formula & space group & case & theory & remark & result \\
\hline
oxygen vacancy with an added fluorine atom near the interface of SiO2 deposited on GaN(1-100) & - & in the amorphous SiO2, 0.7 Å away from interface 1 & HISS & one site in one model; not checked against measurements & fluorine binding energy (positive when bound, relative to the free atom) for a charge-conserving reaction at q = +1 6.32 eV; fluorine binding energy (positive when bound, relative to the free atom) for a charge-conserving reaction at q = 0 3.84 eV; binding energy of F in the p-type limit (EF at the GaN VBM, free-atom reference, positive if bound) 5.80 eV; energy cost of removing the bound F as a free atom with EF at mid-gap of GaN 5.89 eV; fluorine binding energy referenced to the isolated atom in the n-type limit (Fermi energy at the CBM of GaN, positive if favorable) 4.06 eV \\
initially clean GaAs(110) after adsorption of 13.3 H atoms per nm² & - & A = 1.35 nm² per surface cell & r²SCAN+rVV10 & a rebuilt layer, which a real surface needn't reach; from a provisional projection & avg. ICOHP(Ga–As) before modification (intact back bonds, lifted surface Ga bound to 2 added H) -5.55 eV; post-modification average ICOHP of the intact back-bonds to As from a raised surface Ga coordinated to 2 added H -4.37 eV \\
Co & Fm-3m & solute Al on the (111) surface, unreconstructed, with the B step (close-packed, with a triangular microfacet), on the vicinal (332) surface with terraces 11.3 Å wide, one Al per 7.3 Å of step, with Al in place of a step-edge Co atom & RPBE on rescaled PBEsol geometries & - & atomic magnetic moment of aluminum 0.1 Bohr magnetons \\
WC & P-6m2 & Sn migration by the interstitial mechanism & DFT (r2SCAN) & not checked against measurements & in-plane migration barrier, (001) plane 2.52 eV; dissolution energy of Sn at the rate-limiting saddle point (reference: bulk tin) 16.58 eV \\
a-In-Zn-O (cation ratio In:Zn = 1:3) & - & O atom (bonded to 2 In and 2 Zn; to 3 In and 1 Zn without the defect; 3.28 Å from the defect) at an O vacancy (charge 0; the missing O was bonded to 1 In and 3 Zn; nearest metals Zn at 1.6 Å, Zn at 1.8 Å, Zn at 1.8 Å, In at 2.6 Å and Zn at 3.1 Å) & DFT (r2SCAN) & not checked against measurements; a learned potential made the glass; with the core hole its sign may differ & initial-state ΔBE(O 1s) vs. the O mean in the defect-free film 0.08 eV; initial-state contribution to the O 1s binding energy shift, referenced to the same atom with no defect present 0.03 eV \\
rock salt magnesium oxide & - & lithium-on-magnesium substitution neighboring a nitrogen-on-oxygen substitution, charge -1, spin 1/2, about C4v symmetry, nucleus: Mg with 5 O at 2.08 to 2.15 Å and 1 N at 2.10 Å, 2.1 Å from the atom with the most spin, mean of 4 alike & r²SCAN on HSE06 geometries & the isotropic part lacks core polarization & A_iso(²⁵Mg) 3.76 MHz; b(²⁵Mg) = (A∥ − a)/2 -0.15 MHz \\
amorphous oxide with a metal composition of In:Ga:Zn = 3:2:1 & - & O atom (bonded to 2 In and 1 Ga; to 3 In and 1 Ga without the defect; 2.58 Å from the defect) at an O vacancy (charge +2; the missing O was bonded to 4 In; nearest metals In at 2.3 Å, In at 2.5 Å, In at 2.6 Å, In at 2.9 Å and In at 3.2 Å) & DFT (r2SCAN) & not checked against measurements; a learned potential made the glass; without the cell's charged background, about 0.2 eV higher per unit of positive charge; with the core hole its sign may differ & initial-state ΔBE(O 1s) vs. the O mean in the defect-free film 0.35 eV; initial-state contribution to the O 1s binding energy shift, referenced to the same atom with no defect present 0.06 eV \\
regular Hf-O bond near the interface of an amorphous HfO2 film on monolayer WS2 & - & 2.2 Å into the amorphous HfO2 from interface 1, total charge 0, reaction: Hf-O + HF → Hf-F + H-O & RPBE & one path at one site in one model; the start was held apart, and is no minimum; not checked against measurements & reaction energy, ΔE -1.34 eV \\
antipolar Pbca phase of Hf0.75Zr0.25O2 with Ga substituted on 6.25% of the cation sites and 1.56% of the O sites vacant for charge compensation & - & zero external stress, random alloy modelled by one Hf23Zr7Ga2O63 SQS & DFT (LDA) & not checked against measurements & total energy relative to the ferroelectric orthorhombic phase (Pca21) -7.0 meV per formula unit \\
a free-standing (100) film of 6 cation layers cut from body-centred tetragonal (P42/mnm) ZnO & - & indexed on a 5.5 × 5.5 × 3.3 Å cell, 2×1 cell, with 4 H2O taken up on each face per 36 Å² cell & r²SCAN+rVV10 & the same calculation in HSE06 missed its lab check; some molecules are loosely bound and turn easily; sensitive to the arrangement of H; the k-mesh can miss a band edge & depth of the bulk valence band maximum below the average of the two surface vacuum levels 5.84 eV \\
RuSi & Pm-3m & under a constant hydrostatic tension of 2 GPa, in tension along [100], other stresses relaxed, stress and strain counted from the hydrostatic state & RPBE & not checked against measurements; in r2SCAN an instability sets in before the peak & ideal tensile strength (ITS, first local maximum in true stress) 24.9 GPa; critical engineering strain εc at peak tensile stress 10 % \\
amorphous InGaZnO4 cooled from the melt at 3 K/ps & - & Ga atom (bonded to 4 O; 3.87 Å from the defect) at an O vacancy (charge +2; the missing O was bonded to 1 In, 1 Ga and 1 Zn; nearest metals In at 2.1 Å, Ga at 2.4 Å, Zn at 2.7 Å, Ga at 3.6 Å and Ga at 3.7 Å) & LAK on r²SCAN geometries & such values missed their lab check; a learned potential made the glass; includes a lasting rearrangement of the glass; the sign means little, as η is near 1 & ⁷¹Ga quadrupole coupling constant (C_Q) -13.6 MHz \\
single cobalt adatom on Ta(110) whose surface layer is a quarter Mn & - & - & r²SCAN+rVV10 & this method missed its lab check on metal adatoms; the adatom is partly embedded, or the surface buckles under it; functionals disagree on its spin; the clean slab's structure differs between functionals; the added element's arrangement is assumed & ΔE_ads from the free atom (negative = exothermic) -4.725 eV \\
α-cristobalite SiO2(101) surface with 4.9 single silanol groups per nm² & - & band of the antisymmetric Si-C stretch of CH3 bonded to Si (mixed with the rock of CH3 bonded to Si; one mode per cell) at the reacting site after the step O-H* + SiMe3(NMe2) → O-SiMe3* + HNMe2, A_cell = 1.6 nm² & HSE06-D3(BJ) & not checked against measurements; the product may have lower forms; less sure, as it couples to atoms that were held & surface-normal component of the infrared intensity per cell 0.0 km/mol \\
amine-functionalized monoclinic HfO2(001) bearing 3.8 bridging NH2 and 3.8 bridging OH groups per square nanometer & - & C atom (in C6H18HfN3; bonded to 3 H and N; one of 6 alike) of the adsorbed product of the step N-H* + Hf(NMe2)4 → N-Hf(NMe2)3* + HNMe2, coverage = 0.95/nm2 & PBEsol ΔSCF on r²SCAN+rVV10 geometries & not checked against measurements; the surface is metastable, as it has a lower form; the product may have lower forms & C 1s core-level shift (CLS) vs. C bonded to 3 H and N in gas-phase TDMAH, averaged over 8 such atoms -1.20 eV \\
rutile germania & No. 136 & copper-on-germanium substitution, charge -2, spin 1/2, about C2h symmetry, nucleus: Ge with 6 O at 1.79 to 1.93 Å, 3.44 Å from the atom with the most spin, mean of 4 alike & PBEsol on HSE06 geometries & - & e²qQ/h of ⁷³Ge 35.3 MHz; Voronoi atomic spin population ρ -0.003 electrons \\
4H-silicon carbide & - & silicon-on-carbon antisite neighboring an interstitial oxygen atom, most stable geometry for each charge state & DD-r²SCAN & its two charges lie on unlike sites or axes; not checked against measurements & (0/2-) transition level above the valence band 2.92 eV; pressure coefficient of ε(0/-2) − EV 6 meV/GPa; d[EC − ε(0/-2)]/dP -3 meV/GPa \\
bilayer of GaSe-type In2SSe (S-In-In-Se from the bottom) in AbbA CaaC stacking & - & stacking written from the bottom layer up, anion sites capitalized & HSE06 on r²SCAN+rVV10 geometries & not checked against measurements & valence-band maximum (VBM) energy referenced to the upper vacuum level, at a fraction 0.19 of the path from Γ to K -6.243 eV; layer 1 contribution to the VBM (layers counted from the bottom) 59 %; layer 2 contribution to the VBM (layers counted from the bottom) 41 %; conduction band minimum at Γ relative to the top vacuum level -4.200 eV; proportion of the conduction-band-edge state localised in layer 1 from the bottom 38 %; proportion of the conduction-band-edge state localised in layer 2 from the bottom 62 % \\
near-interfacial C-site Si in the SiO2/4H-SiC(11-20) system & - & 3.8 Å into the 4H-SiC from interface 1, at a site bonded to 4 Si, Fermi level at the VBM of 4H-SiC, against Si and graphite & DFT (r2SCAN) & one site in one model; not checked against measurements & formation energy, charge state +2 4.62 eV; formation energy, charge state +1 4.34 eV; formation energy, charge state 0 4.40 eV \\
diamond-cubic Ge & Fd-3m & Cd on Ge's site, charge -2 & r²SCAN + T-matrix & not checked against measurements & lowest phonon scattering resonance frequency (sharp or broad) from phase-shift analysis 1.7 THz \\
pristine amorphous Al2O3 surface & - & ligand transfer O* + MoF6 → O-MoF5* + F*, which hands F to a top Al atom (originally bonded to 3 O), A = 1.11 nm² per surface cell & r²SCAN+rVV10 & not checked against measurements; a halogen has also taken the site of a surface O; one patch of a glass that a learned potential made & reaction energy from the separated reactants to the product, at the best site found -2.72 eV \\
zinc-blende GeSi & F-43m & interstitial Fe, ordered model, neutral, 2 unpaired electrons & PBEsol (partly with r²SCAN force constants) + T-matrix & not checked against measurements; leaves out scattering by the defect's spin or reorientation; from a small supercell, whose images affect the defect strongly; the real, disordered material conducts heat much less well & lowest phonon scattering resonance frequency (sharp or broad) from phase-shift analysis 4.4 THz \\
second transition state in the aqueous cleavage of the Si-O bond of Si(C6H5)(OH)2-OSiH3 (a cluster model of a low-k film or a silane's monolayer) by HF & - & 3 further explicit waters, etchant at 1 mol/L, associative path; at this point: H transfer & B3LYP-D4/C-PCM & - & Si–O(leaving group) distance 1.878 angstrom; unsigned wavenumber of the imaginary mode 521 1/cm \\
Al(111) (clean) & - & band of the rock of CH2 bonded to C and Ru (mixed with the rock of CH3 bonded to C; twist of CH2 bonded to C and Ru; the lower in wavenumber of 2 such; one mode per cell) at the reacting site after the step Ru(dmbd)(CO)3 → Ru(dmbd)(CO)2* + CO* (dmbd = 2,3-dimethylbutadiene), A_cell = 1.1 nm² & r²SCAN+rVV10 & such values missed their lab check in r2SCAN+rVV10; the product may have lower forms & harmonic vibrational frequency 1013 1/cm; harmonic wavenumber ν̃ of the deuterated analogue (D instead of H) 809 1/cm \\